Compound, System, Functional, Remark, Result
rearranged bare C54-TiSi2(001) carrying 15.3 adsorbed O per nm², 1.57 nm² slab cell, r2SCAN+rVV10, "a rebuilt layer, which a real surface needn't reach", "mean net atomic charge (Bader) before modification, surface Si that gains 4 added O neighbors -0.52 e; average Bader charge on surface Si atoms with 4 added O, after surface modification 3.33 e; starting mean length of the surviving Si–Ti back bonds at surface Si to which 4 added O will be bonded 2.701 Å; d_bb(Si–Ti), mean over intact back bonds, after modification, surface Si bonded to 4 added O 2.761 Å"
"(2×1) Ge(100) with H on every dimer atom, one each, after 4.7 nm⁻² of the H is displaced by F", 1.28 nm² slab cell, r2SCAN+rVV10, -, "mean net atomic charge (Bader) before modification, surface Ge that gains 1 added F neighbors 0.31 e; average Bader charge on surface Ge atoms with 1 added F, after surface modification 0.70 e; mean Ge–Ge back-bond length before modification, for back bonds that stay intact, surface Ge bonded to 1 of the added F 2.463 Å; mean bond distance from surface Ge carrying 1 added F to its back-bonded Ge neighbours, intact bonds, after modification 2.468 Å"
"fluorinated (0001)-oriented α-phase Al2O3 with 15.3 bridging F nm⁻², loaded with 2.9 HF nm⁻²", 1.37 nm² slab cell, r2SCAN+rVV10, "a rebuilt layer, which a real surface needn't reach", "mean net atomic charge (Bader) before modification, surface O that gains 1 added H neighbors -1.72 e; average Bader charge on surface O atoms with 1 added H, after surface modification -1.53 e; starting mean length of the surviving O–Al back bonds at surface O to which 1 added H will be bonded 1.914 Å; d_bb(O–Al), mean over intact back bonds, after modification, surface O bonded to 1 added H 1.953 Å"
"HF-covered tetragonal SrTiO3(001), SrO-terminated, at 9.9 HF per nm², starting from the bare surface", 1.21 nm² slab cell, r2SCAN+rVV10, "a rebuilt layer, which a real surface needn't reach", "mean net atomic charge (Bader) before modification, surface Ti that gains 1 added F neighbors 2.32 e; average Bader charge on surface Ti atoms with 1 added F, after surface modification 2.34 e; starting mean length of the surviving Ti–O back bonds at surface Ti to which 1 added F will be bonded 1.957 Å; d_bb(Ti–O), mean over intact back bonds, after modification, surface Ti bonded to 1 added F 1.930 Å"
rutile SnO2(110) with 4.7 H/nm² adsorbed on the clean surface, 1.29 nm² slab cell, r2SCAN+rVV10, "a rebuilt layer, which a real surface needn't reach; electrons probably enter the slab's conduction band, so it's sensitive to the cell and method; sensitive to the slab's thickness", "mean net atomic charge (Bader) before modification, surface O that gains 1 added H neighbors -1.24 e; average Bader charge on surface O atoms with 1 added H, after surface modification -1.25 e; starting mean length of the surviving O–Sn back bonds at surface O to which 1 added H will be bonded 1.996 Å; d_bb(O–Sn), mean over intact back bonds, after modification, surface O bonded to 1 added H 2.133 Å"
"OH-covered m-ZrO2(001) with 7.5 nm⁻² bridge-bonded OH, after one-for-one Cl-for-OH exchange of 5.6 OH nm⁻²", 1.07 nm² slab cell, r2SCAN+rVV10, -, "mean net atomic charge (Bader) before modification, surface Zr that gains 1 added Cl neighbors 2.67 e; average Bader charge on surface Zr atoms with 1 added Cl, after surface modification 2.64 e; starting mean length of the surviving Zr–O back bonds at surface Zr to which 1 added Cl will be bonded 2.165 Å; d_bb(Zr–O), mean over intact back bonds, after modification, surface Zr bonded to 1 added Cl 2.124 Å"
"initially bare Rh(100), after adsorbing 10.5 N per nm²", 1.15 nm² cell, r2SCAN+rVV10, "a rebuilt layer, which a real surface needn't reach; its electronic state is in doubt; r2SCAN+rVV10's magnetism here may be an artefact", "mean net atomic charge (Bader) before modification, surface Rh that gains 2 added N neighbors -0.04 e; average Bader charge on surface Rh atoms with 2 added N, after surface modification 0.44 e; mean Rh–Rh back-bond length before modification, for back bonds that stay intact, surface Rh bonded to 2 of the added N 2.653 Å; mean bond distance from surface Rh carrying 2 added N to its back-bonded Rh neighbours, intact bonds, after modification 2.815 Å"
initially bare α-MoO3(010) slab carrying 10.8 adsorbed HF per nm², 1.29 nm² slab cell, r2SCAN+rVV10, "a rebuilt layer, which a real surface needn't reach; the slab may be too thin", "mean q_Bader(Mo) before modification, lifted surface Mo bonded to 5 added F atoms 2.80 e; ⟨q_Bader⟩ after modification, lifted surface Mo bonded to 5 added F 3.04 e"